Hf2N [P-3m1], spin-orbit: if heavy / the Boltzmann equation for a metal (on r2SCAN's electron-phonon coupling, with PBEsol's spin-orbit correction) / phonon-limited electrical resistivity at 300 K: 42.45 μΩ·cm / r2SCAN electron-phonon resistivity at 300 K in the lowest-resistivity direction, including any SOC correction: 38.51 μΩ·cm / resistivity anisotropy ρ_max/ρ_min (r2SCAN, with any spin-orbit correction): 1.16 / r2SCAN electron mean free path at 300 K, including any spin-orbit correction: 3.2 nm / Drude momentum relaxation time of electrons at 300 K in r2SCAN, with any spin-orbit coupling correction included: 6.7 fs / r2SCAN resistivity of a square wire of width 8 nm at 300 K, including any spin-orbit correction: 50.1 μΩ·cm
YVB4 [P6/mmm] / DFT-r2SCAN / net magnetic moment μ: 0.00 μB/atom
Ba3Ir2O9 [P63/mmc] / DFT-r2SCAN / elastic shear modulus: 36 GPa / modulus of elasticity in tension: 94 GPa
Ca3Mg6SnGeSi3 [P63], (11-20) facet / DFT-r2SCAN / ionization potential (IP): 2.54 eV
AgZn2GaSe4 [I-42m] / DD-RSH-CAM with spin-orbit coupling / calculated difference between the lowest direct and fundamental band gaps (E_dir − Eg) in DD-RSH-CAM: 0.00 eV
ZrSiO4 [I41/amd] / DFT-r2SCAN / density ρ: 4.63 g cm⁻³ / energy relative to the most stable decomposition products: -40 meV/atom / E_coh: 7.04 eV atom⁻¹ [expt.: density = 4.65 g/cm³ (zircon, specific gravity)]
WSeS [R3m], carriers: electrons / PBEsol, with HSE06's band energies / magnitude of the thermoelectric power α for electron doping of 10¹⁸ cm⁻³ within that model: 450 uV/K / m*_DOS (electrons, HSE06 bands): 1.15 m_0
InP / DFT-HSE06 / calculated energy gap: 1.35 eV [expt.: band gap = 1.34 eV (298 K)]
ordered ScTe0.5Se0.5 [R3m], (01-12) facet / DFT-r2SCAN / surface energy per unit area: 0.72 J/m2
K2HgZn2GeTe6 [C2/c], (10-1) surface / r2SCAN+rVV10 (remark: perhaps lowered by a distortion) / surface energy per unit area: 0.34 J/m2
Cs6K4Pd3Pt2C10 [Cm], temperature: 300 / Boltzmann equation in r2SCAN / mean phonon Γ/ω at 300 K (r2SCAN BTE): 4.37 % / relative coherence contribution to the lattice thermal conductivity at 300 K (BTE, r2SCAN): 28.19 %
C17H50Br [P1] / r2SCAN+rVV10 / enthalpy of formation: -0.19 eV atom⁻¹
CsLiBe2I3Cl3 [P1] / G₀W₀@r2SCAN / minimum over k of Ec(k) − Ev(k) in r2SCAN-based G0W0: 6.89 eV / minimum direct gap minus fundamental gap from G0W0 on top of r2SCAN: 0.00 eV
Ir2Pt6BeSi3 [R3m] / DFT-r2SCAN / mean atomic volume: 14.7 A^3/atom
NOF3 [R3m] / the Bethe-Salpeter equation for an X-ray absorption spectrum (on r2SCAN's bands) / X-ray absorption cross section at the first maximum of the oxygen K edge from the Bethe–Salpeter equation: 5.20 Mb
MnTiO4 [Cmmm], temperature: 300 / r2SCAN+U / Γ_4ph/Γ_total of heat-carrying phonons at 300 K (r2SCAN+U, BTE): 6.3 % / phonon mean free path at 50% cumulative lattice thermal conductivity at 300 K (BTE, r2SCAN+U): 41.1 nm
BaLa2Si2O8 [C2/c] / DFT-HSE06 / calculated Eg (direct): 5.34 eV / bandgap calculated with spin–orbit coupling (SOC): 5.33 eV
SrTe2 [Pa-3] / DFT-r2SCAN / elastic shear modulus: 8 GPa / modulus of elasticity in tension: 21 GPa
BaTeF6 [P212121] / r2SCAN+rVV10 / elastic shear modulus: 24 GPa / modulus of elasticity in tension: 62 GPa
NiGaGe [F-43m], spin-orbit: if heavy / DFT-r2SCAN / α²F-weighted log-average phonon energy from r2SCAN, including any correction for SOC: 15.4 meV / London magnetic penetration depth of the defect-free crystal (r2SCAN plus any SOC correction): 32 nm / clean-limit coherence length (r2SCAN, with any SOC correction): 1274 nm / r2SCAN λ⟨ω²⟩ with spin-orbit correction where applied: 158 meV²
Mo4Al3Ge5 [P3212] / r2SCAN, with independent particles / thin-film extinction coefficient (k) at λ = 365 nm: 2.41 / thin-film refractive index (n) at λ = 365 nm: 3.84
Tl2PdAs4Se6S2 [P-1] / r2SCAN+rVV10 / enthalpy of formation: -0.24 eV atom⁻¹
antifluorite Mg2Ge / DFT-r2SCAN / density ρ: 3.12 g cm⁻³ / energy relative to the most stable decomposition products: -101 meV/atom / E_coh: 2.79 eV atom⁻¹ [expt.: density = 3.09 g/cm³ (298 K)]
Cu2AlO2 [P-3m1] / DFT-r2SCAN / imaginary part of the interband dielectric function averaged over 800–2500 nm: 18.2 / mean absorption cross section per unit volume of a small sphere in water at wavelengths from 700 to 1350 nm: 10.4 μm² per μm³ / mean absorption cross section per unit volume of a small sphere in water at wavelengths from 400 to 700 nm: 30.0 μm² per μm³